DFT results

| compound | symmetry | system | functional | remark | result |
|---|---|---|---|---|---|
| m-ZrO₂ | - | Ti–Ge complex (TiZr–GeZr) | HSE06 | the host may rearrange around Ge_Zr–Ti_Zr(+2) | binding energy for (Ge_Zr–Ti_Zr)²⁺ from Ge_Zr⁺ + Ti_Zr⁺ (positive = bound) 0.31 eV |
| monoclinic HfO₂ | P2₁/c | Ta–Sc complex (TaHf–ScHf) | HSE06 | - | binding energy for EF at midgap (positive = bound) 0.28 eV; binding energy for EF at the CBM (positive = bound) -0.16 eV; binding energy for neutral defects (positive = bound) 4.28 eV |
| α-quartz SiO₂ | P3₂21 | S–N complex (SO–NO) | HSE06 | the host may rearrange around N_O–S_O(+2) | binding energy for (N_O–S_O)²⁺ from N_O⁺ + S_O⁺ (positive = bound) 1.64 eV |